First-principles data

BiBr3 in P21/c / r2SCAN+D3(BJ) / length of lattice vector a: 6.854 Å / unit-cell edge length b: 12.40 Å / unit cell dimension c: 7.159 Å / volumetric mass density: 5.219 g/cc / average nearest-neighbor distance: 2.875 Å / β (conventional cell): 110.2 degrees
orthorhombic SrPdIn in #62 / r²SCAN / length of lattice vector a: 7.614 Å / unit-cell edge length b: 4.578 Å / unit cell dimension c: 8.564 Å / volumetric mass density: 6.873 g/cc / average nearest-neighbor distance: 2.947 Å / shortest interatomic distance: 2.826 Å
monoclinic Ti6V2CN3 in #8, Pb_{Ti} defect (site 1 of 6), 1 of 18 replaced / r²SCAN / length of lattice vector a: 9.800 Å / unit-cell edge length b: 4.015 Å / unit cell dimension c: 8.595 Å / ⟨d⟩ from the doped site to its 3 NNs: 2.488 Å / volume change per atom: 2.370 %
triclinic Pt4Cu5Al in #2 / r²SCAN / length of lattice vector a: 4.426 Å / unit-cell edge length b: 5.275 Å / unit cell dimension c: 6.131 Å / volumetric mass density: 14.12 g/cc / average nearest-neighbor distance: 2.554 Å / shortest interatomic distance: 2.529 Å